DFT results

[RPBE on r2SCAN geometries] Al3Sc (#221), solute Ir atoms, chemical potentials bounded by the elemental phases or spontaneous vacancy formation, competing compounds not considered (remark: the same calculation in r2SCAN missed its lab check): equilibrium activation energy of diffusion by Al vacancies, from its most stable site (Al-rich) = 3.11 eV, equilibrium activation energy of diffusion by Al vacancies, from its most stable site (Sc-rich) = 2.53 eV
[optB86b-vdW on r2SCAN geometries] TiAl3 (#139), solute Ga atoms, chemical potentials bounded by the elemental phases or spontaneous vacancy formation, competing compounds not considered (remark: the same calculation in r2SCAN missed its lab check; this route is in doubt): equilibrium activation energy of diffusion by Al vacancies, from its most stable site (Ti-rich) = 2.67 eV, equilibrium activation energy of diffusion by Al vacancies, from its most stable site (Al-rich) = 3.20 eV
[RPBE on r2SCAN geometries] CuAl2 (#140), solute Ni atoms, chemical potentials bounded by the elemental phases or spontaneous vacancy formation, competing compounds not considered (remark: the same calculation in r2SCAN missed its lab check): equilibrium activation energy of diffusion by Al vacancies, from its most stable site (Cu-rich) = 2.56 eV, equilibrium activation energy of diffusion by Al vacancies, from its most stable site (Al-rich) = 3.47 eV
[optB86b-vdW on r2SCAN geometries] NiAl (#221), solute Ag atoms, chemical potentials bounded by the elemental phases or spontaneous vacancy formation, competing compounds not considered (remark: the same calculation in r2SCAN missed its lab check): equilibrium activation energy of diffusion by Al vacancies, from its most stable site (Ni-rich) = 2.73 eV, equilibrium activation energy of diffusion by Al vacancies, from its most stable site (Al-rich) = 4.62 eV